Relaxed structures from a DFT study of interstitial H near the interface of pseudomorphic Ge on Si(001)

They can include metastable forms and reference structures, such as a clean host or a free molecule. Learned potentials proposed many of the starting structures, and made any amorphous part.

A periodic cell (Ge240HSi240, charge -1), relaxed in HSE06:
481
Lattice="12.174 12.174 0 -12.174 12.174 0 0 0 33.8162" pbc="T T T"
Ge -0.61 1.826 0.7
Ge 3.042 3.043 0.7
Ge -1.827 5.478 0.701
Ge 1.825 6.696 0.701
Ge -6.697 7.913 0.701
Ge 5.477 7.913 0.701
Ge -3.045 9.131 0.701
Ge 9.129 9.131 0.7
Ge 0.607 10.348 0.701
Ge -7.915 11.565 0.701
Ge 4.26 11.566 0.701
Ge -4.263 12.782 0.701
Ge 7.912 12.783 0.7
Ge -0.61 14 0.701
Ge 3.042 15.218 0.702
Ge -5.48 16.435 0.701
Ge 6.695 16.435 0.701
Ge -1.828 17.653 0.701
Ge 1.824 18.87 0.701
Ge 0.607 22.522 0.7
Ge -0.001 0 2.166
Ge -1.218 3.652 2.166
Ge 2.434 4.87 2.166
Ge -6.088 6.087 2.166
Ge 6.086 6.087 2.166
Ge -2.436 7.304 2.166
Ge 1.216 8.522 2.166
Ge -7.306 9.739 2.167
Ge 4.869 9.739 2.166
Ge -3.653 10.957 2.167
Ge 8.521 10.957 2.166
Ge -0.001 12.174 2.167
Ge -8.523 13.392 2.166
Ge 3.651 13.392 2.167
Ge -4.871 14.609 2.167
Ge 7.304 14.609 2.166
Ge -1.219 15.827 2.166
Ge 2.434 17.044 2.167
Ge -2.436 19.479 2.166
Ge 1.216 20.696 2.166
Ge -3.044 3.044 3.627
Ge 0.608 4.261 3.627
Ge 4.26 5.479 3.627
Ge -4.262 6.696 3.627
Ge -0.609 7.913 3.627
Ge -9.132 9.131 3.627
Ge 3.043 9.131 3.627
Ge -5.48 10.348 3.627
Ge 6.695 10.348 3.627
Ge -1.827 11.566 3.627
Ge 10.347 11.566 3.627
Ge -10.349 12.783 3.627
Ge 1.825 12.783 3.627
Ge -6.697 14 3.627
Ge 5.478 14.001 3.627
Ge -3.044 15.218 3.627
Ge 0.608 16.435 3.627
Ge 4.26 17.653 3.627
Ge -4.262 18.87 3.627
Ge -0.61 20.088 3.627
Ge 1.217 2.435 5.09
Ge -3.653 4.87 5.089
Ge 0 6.087 5.089
Ge 3.652 7.305 5.089
Ge -4.87 8.522 5.089
Ge 7.304 8.523 5.089
Ge -1.218 9.74 5.089
Ge -9.74 10.957 5.089
Ge 2.434 10.957 5.089
Ge -6.088 12.174 5.089
Ge 6.087 12.175 5.089
Ge -2.435 13.392 5.089
Ge 9.739 13.392 5.089
Ge 1.217 14.609 5.089
Ge -7.305 15.827 5.089
Ge 4.869 15.827 5.089
Ge -3.653 17.044 5.089
Ge -0.001 18.262 5.089
Ge 3.651 19.479 5.089
Ge -1.218 21.914 5.089
Ge -0.609 1.827 6.552
Ge 3.043 3.044 6.552
Ge -1.826 5.478 6.551
Ge 1.826 6.696 6.552
Ge -6.696 7.913 6.552
Ge 5.478 7.914 6.551
Ge -3.044 9.131 6.551
Ge 9.13 9.131 6.552
Ge 0.609 10.348 6.552
Ge -7.914 11.566 6.552
Ge 4.261 11.566 6.551
Ge -4.261 12.783 6.551
Ge 7.913 12.783 6.552
Ge -0.609 14 6.552
Ge 3.043 15.218 6.551
Ge -5.479 16.436 6.551
Ge 6.695 16.435 6.552
Ge -1.827 17.653 6.552
Ge 1.825 18.87 6.552
Ge 0.608 22.523 6.552
Ge 0 0.001 8.015
Ge -1.217 3.653 8.015
Ge 2.435 4.871 8.015
Ge -6.087 6.087 8.014
Ge 6.087 6.088 8.014
Ge -2.434 7.305 8.013
Ge 1.218 8.522 8.014
Ge -7.305 9.74 8.014
Ge 4.87 9.741 8.013
Ge -3.652 10.957 8.014
Ge 8.522 10.958 8.015
Ge 0.001 12.174 8.014
Ge -8.522 13.392 8.015
Ge 3.653 13.392 8.014
Ge -4.87 14.609 8.013
Ge 7.305 14.609 8.014
Ge -1.217 15.827 8.014
Ge 2.434 17.044 8.013
Ge -2.435 19.479 8.014
Ge 1.217 20.697 8.014
Ge -3.043 3.043 9.478
Ge 0.609 4.261 9.477
Ge 4.262 5.48 9.477
Ge -4.259 6.695 9.475
Ge -0.608 7.913 9.476
Ge -9.131 9.132 9.477
Ge 3.045 9.133 9.476
Ge -5.478 10.348 9.476
Ge 6.696 10.349 9.477
Ge -1.825 11.566 9.477
Ge 10.348 11.566 9.478
Ge -10.348 12.784 9.478
Ge 1.827 12.783 9.477
Ge -6.695 14.001 9.476
Ge 5.478 14 9.477
Ge -3.044 15.217 9.476
Ge 0.609 16.435 9.477
Ge 4.26 17.653 9.476
Ge -4.261 18.871 9.477
Ge -0.609 20.089 9.477
Ge 1.217 2.436 10.94
Ge -3.652 4.87 10.939
Ge 0 6.088 10.939
Ge 3.656 7.309 10.938
Ge -4.867 8.522 10.936
Ge 7.306 8.524 10.939
Ge -1.215 9.74 10.939
Ge -9.739 10.957 10.94
Ge 2.437 10.958 10.94
Ge -6.086 12.175 10.938
Ge 6.088 12.175 10.94
Ge -2.434 13.392 10.939
Ge 9.739 13.392 10.941
Ge 1.219 14.609 10.939
Ge -7.303 15.828 10.939
Ge 4.868 15.827 10.938
Ge -3.653 17.043 10.938
Ge 0 18.262 10.938
Ge 3.652 19.479 10.939
Ge -1.217 21.914 10.94
Ge -0.608 1.826 12.403
Ge 3.045 3.045 12.401
Ge -1.825 5.477 12.402
Ge 1.829 6.701 12.398
Ge -6.692 7.912 12.397
Ge 5.481 7.917 12.403
Ge -3.042 9.131 12.4
Ge 9.131 9.132 12.403
Ge 0.61 10.349 12.402
Ge -7.912 11.567 12.4
Ge 4.263 11.566 12.404
Ge -4.26 12.783 12.4
Ge 7.914 12.782 12.404
Ge -0.607 14.001 12.402
Ge 3.045 15.217 12.403
Ge -5.478 16.438 12.402
Ge 6.694 16.436 12.4
Ge -1.827 17.652 12.4
Ge 1.825 18.872 12.401
Ge 0.609 22.524 12.403
Ge -0.001 0.001 13.867
Ge -1.218 3.652 13.866
Ge 2.44 4.877 13.858
Ge -6.087 6.088 13.863
Ge 6.092 6.092 13.866
Ge -2.434 7.305 13.863
Ge 1.22 8.523 13.864
Ge -7.299 9.738 13.856
Ge 4.876 9.742 13.869
Ge -3.65 10.957 13.862
Ge 8.523 10.957 13.868
Ge 0.003 12.175 13.864
Ge -8.522 13.393 13.863
Ge 3.657 13.392 13.867
Ge -4.87 14.609 13.861
Ge 7.301 14.61 13.862
Ge -1.217 15.827 13.863
Ge 2.434 17.045 13.861
Ge -2.436 19.476 13.861
Ge 1.216 20.697 13.865
Ge 0.615 4.268 15.316
Ge 4.264 5.482 15.323
Ge -4.26 6.695 15.323
Ge -0.608 7.913 15.323
Ge -9.123 9.13 15.316
Ge 3.046 9.132 15.324
Ge -5.476 10.349 15.322
Ge 6.7 10.35 15.334
Ge -1.824 11.566 15.323
Ge 10.348 11.566 15.329
Ge -10.347 12.784 15.324
Ge 1.829 12.782 15.325
Ge -6.695 14.002 15.323
Ge 5.484 13.994 15.331
Ge -3.044 15.217 15.321
Ge 9.127 15.215 15.323
Ge 0.609 16.436 15.324
Ge 4.259 17.654 15.322
Ge -4.26 18.879 15.33
Ge -0.614 20.088 15.323
Ge 1.223 2.446 16.781
Ge -3.653 4.869 16.788
Ge 0 6.088 16.789
Ge 3.658 7.308 16.791
Ge -4.87 8.522 16.787
Ge 7.323 8.532 16.806
Ge -1.216 9.74 16.788
Ge -9.729 10.953 16.78
Ge 2.442 10.958 16.792
Ge -6.087 12.174 16.787
Ge 6.108 12.177 16.806
Ge -2.434 13.392 16.787
Ge 9.723 13.39 16.792
Ge 1.219 14.609 16.788
Ge -7.304 15.829 16.788
Ge 4.869 15.827 16.784
Ge -3.652 17.044 16.784
Ge -0.001 18.263 16.788
Ge 3.651 19.479 16.787
Ge -1.231 21.906 16.792
Si -0.61 1.834 18.166
Si -1.826 5.475 18.195
Si 1.829 6.697 18.192
Si -6.696 7.914 18.192
Si 5.485 7.92 18.195
Si -3.043 9.132 18.192
Si 9.125 9.174 18.232
Si 0.612 10.348 18.193
Si -7.912 11.573 18.194
Si 4.271 11.563 18.196
Si 7.934 12.746 18.232
Si -4.26 12.785 18.192
Si -0.608 14.001 18.193
Si -9.126 15.215 18.194
Si 3.045 15.217 18.193
Si -5.477 16.438 18.192
Si 6.693 16.433 18.19
Si -1.829 17.654 18.19
Si 1.824 18.874 18.195
Si 0.612 22.516 18.167
Si -1.22 3.646 19.546
Si 2.433 4.869 19.543
Si -6.087 6.087 19.544
Si 6.087 6.089 19.546
Si -2.436 7.305 19.544
Si 1.22 8.522 19.547
Si -7.308 9.741 19.542
Si -3.654 10.958 19.544
Si -12.138 12.187 19.483
Si 0 12.174 19.545
Si 3.655 13.39 19.545
Si -4.863 14.613 19.545
Si 7.301 14.603 19.534
Si -1.214 15.829 19.544
Si 2.436 17.044 19.544
Si -2.441 19.483 19.534
Si 1.212 20.7 19.546
Si 4.889 9.745 19.556
Si 8.655 11.001 19.649
Si -8.519 13.394 19.556
Si 0.608 4.261 20.903
Si 4.259 5.478 20.901
Si -4.265 6.707 20.904
Si -0.61 7.914 20.902
Si -9.132 9.132 20.903
Si 3.051 9.131 20.9
Si -5.483 10.355 20.901
Si 6.74 10.362 20.881
Si -1.827 11.566 20.902
Si -10.362 12.779 20.896
Si 1.828 12.778 20.902
Si -6.69 14.006 20.898
Si 5.481 13.997 20.903
Si -3.039 15.221 20.902
Si 9.108 15.237 20.898
Si 0.615 16.426 20.905
Si 4.261 17.652 20.904
Si -4.26 18.873 20.902
Si -0.615 20.06 20.898
Si 10.62 11.657 21.107
H 11.944 12.098 22.101
Si 1.206 2.428 22.253
Si -3.657 4.884 22.259
Si -0.006 6.086 22.259
Si 3.647 7.302 22.259
Si -4.876 8.53 22.259
Si 7.293 8.527 22.253
Si -1.222 9.739 22.259
Si -9.753 10.957 22.253
Si 2.432 10.951 22.26
Si -6.092 12.18 22.259
Si 6.082 12.162 22.253
Si -2.436 13.393 22.259
Si 9.694 13.445 22.286
Si 1.22 14.601 22.26
Si -7.307 15.826 22.259
Si 4.87 15.824 22.259
Si -3.653 17.046 22.259
Si 0.006 18.249 22.26
Si 3.648 19.478 22.259
Si -1.222 21.845 22.286
Si -0.62 1.819 23.605
Si 3.033 3.043 23.608
Si -1.828 5.477 23.621
Si 1.821 6.693 23.615
Si -6.701 7.915 23.616
Si 5.474 7.912 23.612
Si -3.048 9.133 23.616
Si 0.605 10.346 23.616
Si -7.923 11.562 23.608
Si 4.258 11.562 23.613
Si -4.264 12.784 23.615
Si 7.886 12.79 23.622
Si -0.609 13.999 23.617
Si 3.045 15.215 23.617
Si -5.48 16.436 23.615
Si 6.694 16.436 23.617
Si -1.826 17.652 23.617
Si 1.825 18.871 23.622
Si -3.06 21.283 23.622
Si 0.595 22.523 23.605
Si -1.209 3.649 24.973
Si 2.431 4.867 24.973
Si -6.09 6.088 24.973
Si 6.085 6.088 24.973
Si -2.438 7.306 24.971
Si 1.215 8.52 24.973
Si -7.31 9.742 24.973
Si 4.868 9.738 24.971
Si -3.655 10.959 24.973
Si 8.522 10.957 24.966
Si -0.002 12.173 24.974
Si 12.164 12.171 24.962
Si -8.532 13.39 24.967
Si 3.653 13.388 24.973
Si -4.874 14.609 24.973
Si 7.296 14.612 24.983
Si -1.219 15.825 24.973
Si 2.434 17.042 24.972
Si -2.439 19.471 24.983
Si 1.222 20.705 24.973
Si -3.041 3.048 26.328
Si 0.604 4.268 26.334
Si 4.258 5.478 26.327
Si -4.263 6.696 26.33
Si -0.612 7.914 26.33
Si 3.042 9.13 26.329
Si -5.482 10.348 26.329
Si 6.697 10.348 26.325
Si -1.829 11.566 26.331
Si 10.347 11.566 26.329
Si -10.361 12.78 26.325
Si 1.825 12.782 26.329
Si -6.704 13.998 26.325
Si 5.472 14.004 26.337
Si -3.047 15.216 26.33
Si 0.607 16.435 26.33
Si 4.258 17.652 26.331
Si -4.264 18.863 26.337
Si -0.604 20.086 26.328
Si 3.044 21.299 26.335
Si 1.214 2.435 27.683
Si -3.655 4.869 27.687
Si 0 6.091 27.691
Si 3.65 7.304 27.686
Si -4.872 8.522 27.687
Si 7.302 8.522 27.686
Si -1.219 9.74 27.687
Si -9.742 10.957 27.683
Si 2.433 10.956 27.686
Si -6.092 12.175 27.685
Si 6.086 12.172 27.686
Si -2.438 13.391 27.687
Si 9.735 13.392 27.683
Si 1.215 14.609 27.687
Si -7.308 15.825 27.685
Si 4.864 15.828 27.692
Si -3.657 17.039 27.692
Si -0.003 18.261 27.687
Si 3.654 19.478 27.692
Si -1.22 21.911 27.684
Si -0.612 1.826 29.041
Si 3.039 3.043 29.042
Si -1.829 5.479 29.044
Si 1.825 6.699 29.047
Si -6.695 7.911 29.047
Si 5.477 7.913 29.043
Si -3.046 9.13 29.044
Si 9.129 9.129 29.043
Si 0.607 10.348 29.044
Si -7.917 11.565 29.042
Si 4.26 11.565 29.044
Si -4.265 12.782 29.043
Si 7.911 12.783 29.043
Si -0.611 14 29.044
Si 3.039 15.219 29.047
Si -5.483 16.431 29.046
Si 6.693 16.436 29.046
Si -1.828 17.65 29.045
Si 1.824 18.869 29.044
Si 0.606 22.522 29.041
Si -0.002 0 30.398
Si -1.219 3.652 30.399
Si 2.433 4.87 30.4
Si -6.087 6.086 30.405
Si 6.085 6.086 30.4
Si -2.437 7.305 30.402
Si 1.217 8.524 30.403
Si -7.306 9.74 30.401
Si 4.868 9.739 30.401
Si -3.655 10.957 30.401
Si 8.52 10.956 30.399
Si -0.002 12.174 30.401
Si -8.524 13.391 30.4
Si 3.65 13.391 30.401
Si -4.873 14.607 30.403
Si 7.302 14.609 30.401
Si -1.22 15.825 30.403
Si 2.431 17.045 30.404
Si -2.437 19.478 30.401
Si 1.215 20.697 30.4
Si -3.045 3.044 31.759
Si 0.607 4.261 31.758
Si 4.259 5.478 31.759
Si -4.261 6.696 31.762
Si -0.61 7.914 31.76
Si -9.133 9.13 31.759
Si 3.043 9.132 31.761
Si -5.481 10.348 31.759
Si 6.695 10.348 31.759
Si -1.828 11.565 31.759
Si 10.346 11.565 31.758
Si -10.351 12.782 31.758
Si 1.824 12.783 31.76
Si -6.699 13.999 31.76
Si 5.476 14 31.759
Si -3.046 15.216 31.76
Si 0.606 16.435 31.761
Si 4.259 17.653 31.761
Si -4.263 18.869 31.759
Si -0.611 20.087 31.759
Si 1.216 2.435 33.111
Si -3.653 4.869 33.113
Si -0.001 6.087 33.112
Si 3.651 7.305 33.112
Si -4.871 8.522 33.113
Si 7.303 8.522 33.111
Si -1.219 9.74 33.112
Si -9.741 10.957 33.111
Si 2.434 10.958 33.113
Si -6.089 12.173 33.113
Si 6.086 12.174 33.112
Si -2.437 13.391 33.113
Si 9.738 13.391 33.111
Si 1.216 14.609 33.113
Si -7.306 15.826 33.112
Si 4.868 15.826 33.113
Si -3.654 17.043 33.112
Si -0.003 18.262 33.113
Si 3.65 19.479 33.112
Si -1.219 21.913 33.111
